First-principles data

HSE06-D3(BJ)//r2SCAN+rVV10 predicts that tetrakis(dimethylamido)hafnium adsorbed on a full inhibitor layer of ethanol (bound by EtOH + OH* → C2H5O* + H2O; 5.9 per nm²) on amorphous HfO2 with 6.7 OH per nm² (1.19 nm² cell) (remark: not checked against measurements; one patch of a glass that a learned potential made) has an adsorption energy for molecular (undissociated) adsorption, negative if favourable of -0.92 eV. PBEsol ΔSCF on r2SCAN+rVV10 geometries predicts that an O atom (bonded to C, and to Zr of the surface) of intact adsorbed acetic acid on hydroxylated (-111) face of monoclinic-phase ZrO2 bearing 4.5 bridging OH groups per square nanometer (at a coverage of 0.75/nm²) (remark: its lab check passed, but had no case like this; at best metastable, as a reacted form is lower; a bond of the surface opens) has an O 1s binding energy (referenced to the vacuum level of the adsorbate-free surface, calibrated to one measured line) of 536.88 eV and an oxygen 1s core-electron binding energy shift (ΔCEBE) from the same level in the substrate of 2.05 eV. rev-vdW-DF2 predicts that an ordered monolayer of the thiol C12H23F3S (R-SH → RS* + ½ H2, R = 12,12,12-trifluorododecyl) on adsorbate-free Ru(0001) surface (3.97 molecules/nm², 1 per cell) (remark: not checked against measurements) has a per-molecule reaction energy ΔEr (from the uncoated surface and gaseous reactant, ΔEr < 0 favorable) of -3.10 eV, an areal reaction energy ΔE/A (uncoated surface and gas as reference, ΔE < 0 favorable) of -12.3 eV/nm² and a work function of the bare surface of 5.34 eV. r2SCAN-D4//ωB97X-D3(BJ) predicts that the gas-phase dissociative ionization e⁻ + MoCpCl2 → MoCl2⁺ + Cp + 2 e⁻ (remark: not checked against measurements) has a thermochemical onset at 0 K of 12.19 eV.